Computed values

DFT (PBEsol) gives Ni3CuSn2 (P6/mmm) a formation energy of 0.0 eV per atom.

mTASK gives Ca2MgPAs (Cmc21) an electron effective mass of 0.41 electron masses.

DFT (PBEsol) gives ordered Sn0.5Ge1.5Pb3 (I-4m2, no. 119) a calculated band gap of 0.0 eV.

PET-OMat-S (machine-learned potential) gives ZnPd5Al4 (P4/mmm, no. 123) a shear modulus (Hill average) of 44.01 GPa, a Young's modulus (Hill average) of 119.9 GPa, an elastic constant C11 of 173.7 GPa, an elastic constant C12 of 133.3 GPa, an elastic constant C13 of 131.6 GPa and an elastic constant C33 of 166.5 GPa.